formula; space group; functional; result
Ba₂Mg₁₂Si₇; P-6, hexagonal; r²SCAN; "electrons per atom (filled shells, Ba 5p) 6.0; band centre from the valence band top (filled shells, Ba 5p) -14.00 eV; electrons per atom (filled shells, Si 3p) 4.5; band centre from the valence band top (filled shells, Si 3p) -2.37 eV"
Na₂O₆PV; P2₁/c, monoclinic; r²SCAN; "electrons per atom (filled shells, V 3d) 3.0; band centre from the valence band top (filled shells, V 3d) -2.70 eV; electrons per atom (filled shells, P 3p) 1.0; band centre from the valence band top (filled shells, P 3p) -4.71 eV; electrons per atom (filled shells, O 2p) 4.9; band centre from the valence band top (filled shells, O 2p) -2.15 eV"
Nb₁₄RhTa; P4/mmm, tetragonal; r²SCAN; "electrons per atom (filled shells, Ta 5d) 3.9; band centre from the Fermi level (filled shells, Ta 5d) -1.71 eV; electrons per atom (filled shells, Nb 4d) 4.2; band centre from the Fermi level (filled shells, Nb 4d) -1.72 eV; electrons per atom (filled shells, Rh 4d) 8.1; band centre from the Fermi level (filled shells, Rh 4d) -3.04 eV"
CoCs₂O₄Pd; C2/m, monoclinic; r2SCAN+U+rVV10; "electrons per atom (filled shells, Cs 5p) 5.9; band centre from the valence band top (filled shells, Cs 5p) -7.65 eV; electrons per atom (filled shells, Co 3d) 6.9; band centre from the valence band top (filled shells, Co 3d) -4.24 eV; electrons per atom (filled shells, Pd 4d) 8.5; band centre from the valence band top (filled shells, Pd 4d) -2.02 eV"
Ga₂Mg₃Zn₂; Immm, orthorhombic; r²SCAN; "electrons per atom (filled shells, Zn 3d) 10; band centre from the Fermi level (filled shells, Zn 3d) -7.85 eV; electrons per atom (filled shells, Ga 4s) 1.6; band centre from the Fermi level (filled shells, Ga 4s) -6.57 eV; electrons per atom (filled shells, Ga 4p) 3.5; band centre from the Fermi level (filled shells, Ga 4p) -2.91 eV"
Ag₂Si₂Sm; I4/mmm, tetragonal; r²SCAN; "electrons per atom (filled shells, Sm 5d) 2.3; band centre from the Fermi level (filled shells, Sm 5d) -2.73 eV; electrons per atom (filled shells, Ag 4d) 9.7; band centre from the Fermi level (filled shells, Ag 4d) -5.75 eV; electrons per atom (filled shells, Si 3p) 3.2; band centre from the Fermi level (filled shells, Si 3p) -3.52 eV"
AuCu₆Pd₁₂; R-3, rhombohedral; r²SCAN; "electrons per atom (filled shells, Pd 4d) 9.4; band centre from the Fermi level (filled shells, Pd 4d) -2.51 eV; electrons per atom (filled shells, Cu 3d) 9.8; band centre from the Fermi level (filled shells, Cu 3d) -2.01 eV; electrons per atom (filled shells, Au 5d) 9.7; band centre from the Fermi level (filled shells, Au 5d) -4.31 eV"
FeInIrO₆; P-31c, trigonal; r2SCAN+U; "electrons per atom (filled shells, Ir 5d) 6.1; band centre from the valence band top (filled shells, Ir 5d) -4.98 eV; electrons per atom (filled shells, O 2p) 4.9; band centre from the valence band top (filled shells, O 2p) -3.25 eV"
As₃Ca₈I₄P; R-3m, rhombohedral; r2SCAN+rVV10; "electrons per atom (filled shells, I 5p) 5.7; band centre from the valence band top (filled shells, I 5p) -3.72 eV"
NaBiS2; R-3m; r²SCAN; "electrons per atom (filled shells, Bi 6s) 2.0; band centre from the valence band top (filled shells, Bi 6s) -9.58 eV; electrons per atom (filled shells, Bi 6p) 2.1; electrons per atom (filled shells, S 3p) 4.9; band centre from the valence band top (filled shells, S 3p) -1.84 eV"
CrRu₄Ti₃; P4/mmm, tetragonal; r²SCAN; "electrons per atom (filled shells, Ti 3d) 2.7; band centre from the Fermi level (filled shells, Ti 3d) -2.77 eV; electrons per atom (filled shells, Cr 3d) 4.8; band centre from the Fermi level (filled shells, Cr 3d) -2.43 eV; electrons per atom (filled shells, Ru 4d) 7.4; band centre from the Fermi level (filled shells, Ru 4d) -3.01 eV"
C₁₈H₁₈AuN₆NaO₂S₆; P-1, triclinic; r2SCAN+rVV10; "electrons per atom (filled shells, Au 5d) 9.1; band centre from the valence band top (filled shells, Au 5d) -5.05 eV; electrons per atom (filled shells, C 2p) 2.7; band centre from the valence band top (filled shells, C 2p) -5.96 eV; electrons per atom (filled shells, O 2p) 4.7; band centre from the valence band top (filled shells, O 2p) -4.08 eV"
Rb2LaHgF8; P-1; r²SCAN; "electrons per atom (filled shells, Hg 5d) 9.5; band centre from the valence band top (filled shells, Hg 5d) -4.83 eV; electrons per atom (filled shells, F 2p) 5.6; band centre from the valence band top (filled shells, F 2p) -1.55 eV"
In₅Pd₄Sr₂; Fmmm, orthorhombic; r²SCAN; "electrons per atom (filled shells, Pd 4d) 9.4; band centre from the Fermi level (filled shells, Pd 4d) -2.90 eV; electrons per atom (filled shells, In 5s) 1.2; band centre from the Fermi level (filled shells, In 5s) -5.86 eV; electrons per atom (filled shells, In 5p) 2.3; band centre from the Fermi level (filled shells, In 5p) -2.76 eV"
Al₂Ba₃Ge₄; C2/m, monoclinic; r²SCAN; "electrons per atom (filled shells, Ge 4p) 3.5; band centre from the Fermi level (filled shells, Ge 4p) -2.36 eV"
Ge₄Ni₂Zr₃; C2/m, monoclinic; r²SCAN; "electrons per atom (filled shells, Ge 4p) 3.0; band centre from the Fermi level (filled shells, Ge 4p) -3.92 eV"